When Ga2PSb in P3m1 is calculated with PET-MAD-S 1.6 (machine-learned potential), the elastic constant C44 is 30.69 GPa, the Poisson's ratio (Hill average) is 0.250, the Vickers hardness (empirical estimate) is 5.486 GPa, the longitudinal speed of sound in a polycrystal is 4.685 km/s, the transverse speed of sound in a polycrystal is 2.705 km/s and the elastic Debye temperature is 308.1 K.
When YAl3O6 in R-3 is calculated with MACE-MPA-0 (machine-learned potential), the elastic constant C44 is 66.61 GPa, the Poisson's ratio (Hill average) is 0.260, the longitudinal speed of sound in a polycrystal is 8.655 km/s, the transverse speed of sound in a polycrystal is 4.932 km/s and the elastic Debye temperature is 739.4 K.
We ran SevenNet-l3i5 (machine-learned potential) on Ta8Re in I4/mmm and found that its elastic constant C44 is 21.59 GPa, its Poisson's ratio (Hill average) is 0.440, its longitudinal speed of sound in a polycrystal is 3.874 km/s, its transverse speed of sound in a polycrystal is 1.268 km/s and its elastic Debye temperature is 164.1 K.
We ran PET-MAD-S 1.6 (machine-learned potential) on Ti2BiAs in R-3m and found that its elastic constant C44 is 56.14 GPa, its Poisson's ratio (Hill average) is 0.287, its longitudinal speed of sound in a polycrystal is 4.357 km/s, its transverse speed of sound in a polycrystal is 2.382 km/s and its elastic Debye temperature is 290.8 K.
We ran MACE-MPA-0 (machine-learned potential) on BaTaRhO6 in P312 and found that its elastic constant C44 is 28.15 GPa, its Poisson's ratio (Hill average) is 0.327, its longitudinal speed of sound in a polycrystal is 4.488 km/s, its transverse speed of sound in a polycrystal is 2.275 km/s and its elastic Debye temperature is 301.4 K.
We ran EAM (force field) on TiTa2Mo6 in P-31m and found that its elastic constant C44 is 90.60 GPa, its Poisson's ratio (Hill average) is 0.309, its longitudinal speed of sound in a polycrystal is 5.628 km/s, its transverse speed of sound in a polycrystal is 2.958 km/s and its elastic Debye temperature is 388.5 K.
We ran MACE-MPA-0 (machine-learned potential) on GaAl4Sb2As3 in I-4m2 and found that its elastic constant C44 is 41.96 GPa, its Poisson's ratio (Hill average) is 0.305, its Vickers hardness (empirical estimate) is 4.397 GPa, its longitudinal speed of sound in a polycrystal is 4.984 km/s, its transverse speed of sound in a polycrystal is 2.639 km/s and its elastic Debye temperature is 297.8 K.
When Y2SnN in P63/mmc is calculated with PET-MAD-S 1.6 (machine-learned potential), the elastic constant C44 is 63.11 GPa, the Poisson's ratio (Hill average) is 0.250, the longitudinal speed of sound in a polycrystal is 5.244 km/s, the transverse speed of sound in a polycrystal is 3.027 km/s and the elastic Debye temperature is 364.1 K.
When NaScS2 in P63/mmc is calculated with SevenNet-l3i5 (machine-learned potential), the elastic constant C44 is 15.65 GPa, the Poisson's ratio (Hill average) is 0.286, the longitudinal speed of sound in a polycrystal is 5.718 km/s, the transverse speed of sound in a polycrystal is 3.128 km/s and the elastic Debye temperature is 378.7 K.
When Co3Ag4Cu5 in P3m1 is calculated with EAM (force field), the elastic constant C44 is 31.81 GPa, the Poisson's ratio (Hill average) is 0.371, the longitudinal speed of sound in a polycrystal is 4.298 km/s, the transverse speed of sound in a polycrystal is 1.943 km/s and the elastic Debye temperature is 272.4 K.
We ran PET-OMat-S (machine-learned potential) on Co3Ga2Ge2 in R-3m and found that its elastic constant C44 is 67.25 GPa, its Poisson's ratio (Hill average) is 0.305, its longitudinal speed of sound in a polycrystal is 5.402 km/s, its transverse speed of sound in a polycrystal is 2.863 km/s and its elastic Debye temperature is 403.4 K.
We ran SevenNet-l3i5 (machine-learned potential) on CaInSbSe in R3m and found that its elastic constant C44 is 0.34 GPa and its Poisson's ratio (Hill average) is 0.444.